Calculated properties

Within r²SCAN, CrF6RbZn (space group Imma, no. 74) is found to have a magnetic moment of 0.33 Bohr magnetons per atom.
CoFe4 (space group Fmmm, no. 69) was studied in LDA, where its magnetic moment equals 2.37 Bohr magnetons per atom.
FeCoMnNi (space group Pmmm) was studied in LDA, where its magnetic moment equals 0.96 Bohr magnetons per atom. Experimentally, FeCoMnNi (fcc, Fm-3m) has a saturation moment per atom of 0.19 μB (as-cast, not at 0 K).
Cs2VCl3Br3 (space group R3m) (at 3 GPa) was studied in r²SCAN, where its magnetic moment equals 0.11 Bohr magnetons per atom.
Within PW91, CrInO3 (space group Pna21, no. 33) (+0.8% biaxial strain parallel to (100)) is found to have a magnetic moment of 0.60 Bohr magnetons per atom.
Ni3O6Sn (space group R3, no. 146) was studied in PBE+U, where its magnetic moment equals 0.40 Bohr magnetons per atom.
Within LDA, a two-dimensional (2D) nanosheet of Br2Co is found to have a magnetic moment of 0.33 Bohr magnetons per atom.
WCrCN (space group I-4m2) (at 2 GPa) was studied in LDA, where its magnetic moment equals 0.38 Bohr magnetons per atom.
ReSSe (space group P-6m2, no. 187) (lattice fixed to that of WSSe) was studied in PBE+D3(BJ), where its magnetic moment equals 0.07 Bohr magnetons per atom.
Within WC, MoVS4 (space group P-6m2) is found to have a magnetic moment of 0.12 Bohr magnetons per atom.
Within r²SCAN+rVV10, FeO3Sb (space group R3m, no. 160) (under uniaxial strain of +1.5% in the [0001] direction, other dimensions fixed) is found to have a magnetic moment of 0.00 Bohr magnetons per atom.
fcc Ni was studied in SCAN, where its magnetic moment equals 0.79 Bohr magnetons per atom. Experiment gives it a saturation moment per atom of 0.6 μB (fcc).
Within WC, Mn2AuAl (space group Pmmm) (+1.5% biaxial strain in the (001) plane) is found to have a magnetic moment of 1.49 Bohr magnetons per atom.
Ti2Si3C3Sn2 (space group P3m1) was studied in GGA-PBE, where its magnetic moment equals 0.07 Bohr magnetons per atom.
Within MS2, O6RuSr2Zr (space group C2/m, no. 12) is found to have a magnetic moment of 0.20 Bohr magnetons per atom.
rhombohedral F3Fe was studied in GGA-PBEsol (remark: not the ground state), where its magnetic moment equals 1.25 Bohr magnetons per atom.
FeMnNi (space group I4mm, no. 107) (under biaxial strain of +1.5% in the (001) plane, other dimensions fixed) was studied in GGA-PBEsol (remark: doubtful: the cells may be in different spin or electronic states, so their differences needn't come from the stated change), where its magnetic moment equals 0.17 Bohr magnetons per atom.
Within RPBE, CuFe2Ni5 (space group Pmmm, no. 47) (-0.5% biaxial strain parallel to (001)) is found to have a magnetic moment of 1.13 Bohr magnetons per atom.
CoGeMnSi (space group P21, no. 4) (+2% biaxial strain parallel to (001)) was studied in GGA-PBEsol (remark: doubtful), where its magnetic moment equals 0.44 Bohr magnetons per atom.
FeH2MnO4 (space group Pmc21, no. 26) was studied in HSE, where its magnetic moment equals 0.12 Bohr magnetons per atom.
GdP5Pd9 (space group P63/mmc, no. 194) was studied in PBE+U, where its magnetic moment equals 0.49 Bohr magnetons per atom.
BiFeO3 (space group R3c, no. 161) (FM ordering) was studied in r²SCAN, where its magnetic moment equals 0.98 Bohr magnetons per atom. As measured, BiFeO3 (perovskite) has a saturation moment per atom of 0.01 μB (in a saturating field, 5 K, weak ferromagnetism of canted antiferromagnet, epitaxial film, SQUID magnetometry).
TiHf2TaO8 (space group P2) was studied in GGA-PBE, where its magnetic moment equals 0.07 Bohr magnetons per atom.
Within revPBE, Ba3Sr3Mn2N6 (space group P-6) (+4.5% biaxial strain in the (0001) plane, other dimensions held) is found to have a magnetic moment of 0.15 Bohr magnetons per atom.
Mn3Sn2V3 (space group Pm, no. 6) was studied in GGA-PBEsol, where its magnetic moment equals 0.48 Bohr magnetons per atom.
Ca2LuO6V (space group P21/c, no. 14) was studied in PBE+U, where its magnetic moment equals 0.00 Bohr magnetons per atom.
Within PBE+U, CoNi3O4 (space group P2/m, no. 10) (+0.75% uniaxial deformation along [100]) is found to have a magnetic moment of 0.12 Bohr magnetons per atom.
CdCoO2 (space group Pmmm, no. 47) (pressure: 4.5 GPa) was studied in vdW-DF-C09, where its magnetic moment equals 0.00 Bohr magnetons per atom.
Within r²SCAN, Sr2CrAs2O9 (space group P21/m) is found to have a magnetic moment of 0.14 Bohr magnetons per atom.
Within r²SCAN, EuSnN2 (space group P3m1) is found to have a magnetic moment of 1.65 Bohr magnetons per atom.
AuFe2Mn (space group Pmm2, no. 25) was studied in LDA (VWN) (remark: not the ground state), where its magnetic moment equals 2.13 Bohr magnetons per atom.
Within r²SCAN, CuVOF4 (space group P21/c) is found to have a magnetic moment of 0.00 Bohr magnetons per atom.